Simulation summary

Si vacancy near the interface of SiO2 on Si(001) under 1.5% biaxial tension, 7.6 Å into the Si from interface 1, at a site bonded to 4 Si by HSE06 (remark: one site in one model; one charge is only metastable; this method missed its lab check) -> thermodynamic transition level ε(+2/+1) relative to the Si valence band maximum -0.35 eV, (+2/+1) charge transition level below the CBM of Si 1.22 eV, ε(+2/+1) − E$_{VBM}$, a-SiO$_2$ 3.15 eV, (+2/+1) charge transition level below the CBM of amorphous SiO$_2$ 4.32 eV
near-interfacial oxygen vacancy in the HfSiO$_4$/Si(001) system, defect 0.4 Å deep in amorphous HfSiO$_4$ from its interface (no. 1) with the top surface of (001)-oriented Si, at a site with bonds to 1 Hf and 1 Si by HSE06 (remark: one site in one model; one charge is only metastable; a lower structure may be missing; this method missed its lab check) -> thermodynamic transition level ε(+2/+1) relative to the Si valence band maximum -0.03 eV, (+2/+1) charge transition level below the CBM of Si 1.16 eV, ε(+2/+1) − E$_{VBM}$, a-HfSiO$_4$ 2.73 eV, (+2/+1) charge transition level below the CBM of amorphous HfSiO$_4$ 3.17 eV, thermodynamic transition level ε(+2/0) relative to the Si valence band maximum -0.04 eV, (+2/0) charge transition level below the CBM of Si 1.16 eV
interstitial H near the interface of Al2O3 on Si(001), 0.2 Å into the Si from interface 2, the lower (001) face of Si against Al2O3, bonded to 1 O at charge +1, bonded to 1 Si at charge -1 by r2SCAN (remark: one site in one model; the same calculation in HSE06 missed its lab check) -> thermodynamic transition level ε(+1/-1) relative to the Si valence band maximum 0.38 eV
near-interfacial nitrogen vacancy in the Si$_3$N$_4$/Si(001) system, a-Si$_3$N$_4$ side, 0.3 Å from interface 1, site with 3 Si nearest neighbors by HISS (remark: one site in one model; the carrier is trapped on other atoms nearby; the defect moves or rebonds away from this site; not converged with the cell's size; the same calculation in HSE06 missed its lab check) -> thermodynamic transition level ε(0/-1) relative to the Si valence band maximum 0.71 eV
near-interfacial oxygen vacancy in the HfO$_2$/Si(001) system, 6.6 Å inside the a-HfO$_2$ layer, measured from interface 2 at the lower Si (001) face, site with 3 Hf neighbours by r2SCAN (remark: one site in one model; one charge is only metastable; the same calculation in HSE06 missed its lab check) -> thermodynamic transition level ε(+1/0) relative to the Si valence band maximum 0.95 eV
near-interfacial nitrogen vacancy in the Si$_4$O$_5$N$_2$/Si(001) system, a-Si$_4$O$_5$N$_2$ side, 4.1 Å from interface 1, site with 3 Si nearest neighbors by HSE06 (remark: one site in one model; a metastable level; the defect moves or rebonds away from this site; includes a wider rearrangement of the stack; this method missed its lab check) -> thermodynamic transition level ε(+1/0) relative to the Si valence band maximum 1.01 eV, (+1/0) charge transition level below the CBM of Si 0.12 eV, ε(+1/0) − E$_{VBM}$, a-Si$_4$O$_5$N$_2$ 3.37 eV, (+1/0) charge transition level below the CBM of amorphous Si$_4$O$_5$N$_2$ 2.63 eV